Relaxed structures from a DFT study of the etch step PF3(g) → F (on 1 Si) + PF2 (on 1 N and 1 Si) (PF3 breaking its P-F bond) on bare β-Si3N4(0001)

They can include metastable forms, forms that only their symmetry keeps from distorting, and reference structures, such as a clean host or a free molecule. Many lattices were held, and may come from another functional. Learned potentials proposed many of the starting structures, and made any amorphous part.

A slab (3 F, 18 H, 60 N, 1 P and 45 Si atoms), relaxed in r2SCAN+rVV10 with the first 60 atoms held:
127
Lattice="13.1581 0 0 -6.5791 11.3953 0 0 0 25" pbc="T T F"
H 10.907 0.976 6
H 6.859 1.361 6
H 1.971 1.461 6
H 4.328 4.775 6
H 0.28 5.159 6
H 8.55 5.26 6
H -2.251 8.573 6
H 6.859 8.958 6
H 1.971 9.058 6
H 4.546 1.866 6.36
H -0.657 2.727 6.36
H 9.269 3.005 6.359
H -2.033 5.664 6.36
H 5.922 6.525 6.36
H 2.689 6.803 6.359
H 4.546 9.463 6.36
H -0.657 10.323 6.36
H -3.89 10.602 6.359
N 8.772 0 7.197
Si 10.487 0.212 7.197
Si 7.731 1.379 7.197
Si 1.52 2.207 7.197
N -0.203 2.392 7.197
N 4.609 2.426 7.197
N 8.752 2.779 7.197
N 2.193 3.798 7.197
Si 3.908 4.011 7.197
Si 1.152 5.177 7.197
Si 8.099 6.006 7.197
N -1.97 6.225 7.197
N 6.376 6.191 7.197
N 2.173 6.577 7.197
N -4.386 7.597 7.197
Si -2.672 7.809 7.197
Si 7.731 8.975 7.197
Si 1.52 9.804 7.197
N -0.203 9.989 7.197
N 4.609 10.023 7.197
N -4.406 10.375 7.197
N 4.386 0 8.649
N 10.985 1.02 8.649
N 1.97 1.372 8.649
N 6.783 1.406 8.649
Si 5.059 1.591 8.649
Si -1.152 2.42 8.649
Si 9.251 3.586 8.649
N -2.193 3.799 8.649
N 4.406 4.818 8.649
N 0.203 5.205 8.649
N 8.549 5.171 8.649
Si -1.52 5.389 8.649
Si 5.427 6.218 8.649
Si 2.672 7.384 8.649
N 4.386 7.597 8.649
N -2.173 8.617 8.649
N 1.97 8.969 8.649
N 6.782 9.003 8.649
Si 5.059 9.188 8.649
Si -1.152 10.017 8.649
Si -3.908 11.183 8.649
Si 10.502 0.19 10.074
Si 7.749 1.407 10.073
Si 1.484 2.221 10.077
N -0.233 2.362 10.107
N 4.654 2.411 10.115
N 8.735 2.826 10.114
N 2.202 3.804 10.114
Si 3.927 3.985 10.077
Si 1.17 5.203 10.072
Si 8.066 6.001 10.072
N -1.92 6.225 10.112
N 6.345 6.16 10.113
N 2.159 6.621 10.11
N 8.762 7.592 10.117
Si -2.668 7.783 10.067
Si 7.724 8.982 10.106
Si 1.493 9.801 10.076
N -0.233 9.956 10.112
N 4.65 10.016 10.107
N -4.415 10.39 10.112
N 2.191 11.393 10.121
N 10.888 1.053 11.533
N 6.812 1.331 11.544
N 2.029 1.431 11.509
N 0.24 5.107 11.538
N 8.618 5.244 11.54
N -2.289 8.658 11.537
Si -3.884 11.244 11.515
Si 5.088 1.586 11.636
Si -1.152 2.414 11.642
Si 9.262 3.617 11.636
N -2.185 3.801 11.594
N 4.344 4.812 11.557
Si -1.485 5.375 11.633
Si 5.411 6.205 11.64
Si 2.67 7.398 11.64
N 4.388 7.595 11.585
N 2.01 9.027 11.551
N 6.821 8.999 11.59
Si 5.064 9.184 11.634
Si -1.159 9.99 11.631
N -2.19 11.386 11.613
Si 10.43 0.008 12.784
Si 7.946 1.486 12.796
Si 3.855 3.759 12.799
Si 1.39 5.208 12.781
Si 7.948 6.185 12.779
Si -2.705 7.566 12.762
Si 1.333 9.964 12.793
Si 1.39 2.196 12.939
N -0.225 2.299 13.017
N 4.629 2.373 13.046
N 8.757 2.841 13.041
N -1.911 6.207 13.029
N 6.367 6.213 13.021
N 2.192 6.575 13.022
N -0.251 9.964 13.042
N 4.564 9.997 13.013
Si 7.708 9.005 13.052
N -4.541 10.531 13.055
N -4.354 7.638 13.215
N 8.751 0.02 13.26
N 2.193 3.754 13.266
P 1.969 0.316 14.175
F 6.854 9.012 14.366
F 3.207 0.217 15.095
F -5.706 11.38 15.201

A slab (3 F, 18 H, 60 N, 1 P and 45 Si atoms), relaxed in r2SCAN+rVV10 with the first 60 atoms held:
127
Lattice="13.1581 0 0 -6.5791 11.3953 0 0 0 25" pbc="T T F"
H 10.907 0.976 6
H 6.859 1.361 6
H 1.971 1.461 6
H 4.328 4.775 6
H 0.28 5.159 6
H 8.55 5.26 6
H -2.251 8.573 6
H 6.859 8.958 6
H 1.971 9.058 6
H 4.546 1.866 6.36
H -0.657 2.727 6.36
H 9.269 3.005 6.359
H -2.033 5.664 6.36
H 5.922 6.525 6.36
H 2.689 6.803 6.359
H 4.546 9.463 6.36
H -0.657 10.323 6.36
H -3.89 10.602 6.359
N 8.772 0 7.197
Si 10.487 0.212 7.197
Si 7.731 1.379 7.197
Si 1.52 2.207 7.197
N -0.203 2.392 7.197
N 4.609 2.426 7.197
N 8.752 2.779 7.197
N 2.193 3.798 7.197
Si 3.908 4.011 7.197
Si 1.152 5.177 7.197
Si 8.099 6.006 7.197
N -1.97 6.225 7.197
N 6.376 6.191 7.197
N 2.173 6.577 7.197
N -4.386 7.597 7.197
Si -2.672 7.809 7.197
Si 7.731 8.975 7.197
Si 1.52 9.804 7.197
N -0.203 9.989 7.197
N 4.609 10.023 7.197
N -4.406 10.375 7.197
N 4.386 0 8.649
N 10.985 1.02 8.649
N 1.97 1.372 8.649
N 6.783 1.406 8.649
Si 5.059 1.591 8.649
Si -1.152 2.42 8.649
Si 9.251 3.586 8.649
N -2.193 3.799 8.649
N 4.406 4.818 8.649
N 0.203 5.205 8.649
N 8.549 5.171 8.649
Si -1.52 5.389 8.649
Si 5.427 6.218 8.649
Si 2.672 7.384 8.649
N 4.386 7.597 8.649
N -2.173 8.617 8.649
N 1.97 8.969 8.649
N 6.782 9.003 8.649
Si 5.059 9.188 8.649
Si -1.152 10.017 8.649
Si -3.908 11.183 8.649
Si 10.501 0.19 10.074
Si 7.75 1.405 10.073
Si 1.485 2.221 10.086
N -0.234 2.364 10.107
N 4.663 2.414 10.116
N 8.731 2.829 10.116
N 2.202 3.807 10.11
Si 3.928 3.983 10.079
Si 1.168 5.202 10.074
Si 8.063 5.998 10.075
N -1.92 6.219 10.117
N 6.344 6.158 10.118
N 2.158 6.621 10.11
N 8.772 7.589 10.121
Si -2.655 7.778 10.071
Si 7.746 8.983 10.063
Si 1.495 9.798 10.077
N -0.232 9.945 10.113
N 4.656 10.014 10.113
N -4.409 10.392 10.108
N 2.192 11.391 10.116
N 10.89 1.041 11.535
N 6.824 1.316 11.548
N 2.028 1.437 11.512
N 0.234 5.109 11.541
N -2.282 8.649 11.549
N 6.827 8.952 11.546
Si -3.89 11.257 11.541
Si 5.095 1.583 11.639
Si -1.146 2.406 11.648
Si 9.258 3.612 11.642
N -2.191 3.794 11.593
N 4.341 4.805 11.565
N 8.607 5.249 11.554
Si -1.488 5.363 11.635
Si 5.4 6.197 11.646
Si 2.667 7.387 11.642
N 4.388 7.595 11.592
N 2.028 9.028 11.554
Si 5.071 9.179 11.635
Si -1.159 10.001 11.634
N -2.185 11.389 11.595
Si 7.967 1.466 12.794
Si 3.843 3.739 12.804
Si 1.395 5.178 12.783
Si 7.925 6.185 12.791
Si -2.686 7.576 12.793
Si -5.219 9.082 12.792
Si 1.343 9.959 12.794
Si 3.895 11.387 12.795
Si 1.385 2.125 12.979
N -0.232 2.289 13.023
N 4.65 2.373 13.048
N 8.756 2.833 13.044
N -1.95 6.183 13.037
N 6.348 6.237 13.041
N 2.186 6.557 13.016
N -0.241 9.965 13.039
N 4.67 10.005 13.04
N -4.504 10.545 13.021
N 8.787 0 13.257
N 2.184 3.725 13.261
N -4.371 7.654 13.261
P 2.043 0.455 14.478
F -3.14 11.332 14.909
F -5.603 10.923 15.148
F 1.98 1.48 15.714

A slab (3 F, 18 H, 60 N, 1 P and 45 Si atoms), relaxed in r2SCAN+rVV10 with the first 60 atoms held:
127
Lattice="13.1581 0 0 -6.5791 11.3953 0 0 0 25" pbc="T T F"
H 10.907 0.976 6
H 6.859 1.361 6
H 1.971 1.461 6
H 4.328 4.775 6
H 0.28 5.159 6
H 8.55 5.26 6
H -2.251 8.573 6
H 6.859 8.958 6
H 1.971 9.058 6
H 4.546 1.866 6.36
H -0.657 2.727 6.36
H 9.269 3.005 6.359
H -2.033 5.664 6.36
H 5.922 6.525 6.36
H 2.689 6.803 6.359
H 4.546 9.463 6.36
H -0.657 10.323 6.36
H -3.89 10.602 6.359
N 8.772 0 7.197
Si 10.487 0.212 7.197
Si 7.731 1.379 7.197
Si 1.52 2.207 7.197
N -0.203 2.392 7.197
N 4.609 2.426 7.197
N 8.752 2.779 7.197
N 2.193 3.798 7.197
Si 3.908 4.011 7.197
Si 1.152 5.177 7.197
Si 8.099 6.006 7.197
N -1.97 6.225 7.197
N 6.376 6.191 7.197
N 2.173 6.577 7.197
N -4.386 7.597 7.197
Si -2.672 7.809 7.197
Si 7.731 8.975 7.197
Si 1.52 9.804 7.197
N -0.203 9.989 7.197
N 4.609 10.023 7.197
N -4.406 10.375 7.197
N 4.386 0 8.649
N 10.985 1.02 8.649
N 1.97 1.372 8.649
N 6.783 1.406 8.649
Si 5.059 1.591 8.649
Si -1.152 2.42 8.649
Si 9.251 3.586 8.649
N -2.193 3.799 8.649
N 4.406 4.818 8.649
N 0.203 5.205 8.649
N 8.549 5.171 8.649
Si -1.52 5.389 8.649
Si 5.427 6.218 8.649
Si 2.672 7.384 8.649
N 4.386 7.597 8.649
N -2.173 8.617 8.649
N 1.97 8.969 8.649
N 6.782 9.003 8.649
Si 5.059 9.188 8.649
Si -1.152 10.017 8.649
Si -3.908 11.183 8.649
N 8.773 0.007 10.118
Si 10.511 0.185 10.102
Si 7.749 1.404 10.072
Si 1.495 2.211 10.069
N -0.225 2.367 10.104
N 4.654 2.415 10.116
N 8.738 2.825 10.114
N 2.195 3.8 10.122
Si 3.926 3.983 10.073
Si 1.171 5.209 10.07
Si 8.065 6.006 10.071
N 6.345 6.15 10.113
N -1.922 6.219 10.113
N 2.16 6.62 10.112
N -4.385 7.595 10.118
Si -2.657 7.785 10.072
Si 7.743 9.002 10.075
Si 1.494 9.81 10.07
N -0.233 9.958 10.111
N 4.654 10.012 10.11
N -4.42 10.42 10.115
N 4.321 4.827 11.546
N 0.241 5.138 11.547
N -2.257 8.624 11.548
N 6.812 8.913 11.539
N 2.024 9.035 11.533
N 4.388 0.001 11.591
N 10.924 1.024 11.566
N 2.003 1.441 11.552
N 6.826 1.359 11.554
Si 5.088 1.579 11.641
Si -1.181 2.402 11.591
Si 9.255 3.616 11.62
N -2.188 3.807 11.58
N 8.593 5.236 11.55
Si -1.491 5.386 11.63
Si 5.399 6.209 11.633
Si 2.677 7.421 11.63
N 4.387 7.596 11.579
Si 5.067 9.188 11.646
Si -1.167 10.002 11.638
Si -3.907 11.208 11.639
Si 7.987 1.435 12.788
Si 1.337 2.381 12.79
Si 3.876 3.775 12.795
Si 1.389 5.283 12.786
Si 7.896 6.17 12.785
Si -2.72 7.57 12.791
Si -5.223 9.074 12.793
Si 1.352 9.971 12.775
Si 10.556 0.059 12.96
N -0.254 2.44 13.018
N 4.631 2.388 13.045
N 8.819 2.798 13.04
N -1.952 6.183 13.044
N 6.319 6.168 13.043
N 2.197 6.636 13.043
N -0.231 9.972 13.028
N 4.687 10.01 13.031
N -4.399 10.424 13.042
N 2.212 11.383 13.237
N 2.195 3.811 13.264
N 8.762 7.603 13.257
F 10.966 1.026 14.322
P 10.973 2.89 14.753
F -1.026 2.619 15.771
F 9.829 2.61 15.787
